TaN(111)(Ta-terminated)/ZrO₂(001)/TaN(111)(Ta-terminated) supercell in short circuit, with ZrO₂ in the monoclinic P21/c phase, 8 cation planes thick, clamped to the polar phase's lattice, twofold axis a along the polar phase's long axis, rock-salt TaN strained to fit the film, abrupt single-domain model, at the wider of its two interfaces by r2SCAN+rVV10 (remark: not checked against measurements; the film reconstructed here) -> d(outermost film cations–first electrode plane) 2.61 Å, intralayer buckling of the electrode's 1st layer 0.42 Å, electrode Bader charge (half nearest the interface) 3.79 e/nm², mean Bader charge q_Bader of the film's outermost O -1.34 e, height of the film's outermost O atom relative to its last cation plane 1.41 Å
shorted capacitor of polar (Pca21) Hf0.5Zr0.5O2 (001) on Ti-ended TiN(111) and under Ta(110), 8 cation planes thick, ordered alloy, rock-salt TiN and bcc Ta strained to fit the film, abrupt single-domain model, polarization counted from cubic fluorite, polarized away from the top interface, at the interface that the polarization points toward by r2SCAN+rVV10 (remark: not checked against measurements; the film became distorted at an interface; the film reconstructed here) -> d(outermost film cations–first electrode plane) 2.63 Å, intralayer buckling of the electrode's 1st layer 0.19 Å, electrode Bader charge (half nearest the interface) 5.92 e/nm², mean Bader charge q_Bader of the film's outermost O -1.42 e, height of the film's outermost O atom relative to its last cation plane 1.54 Å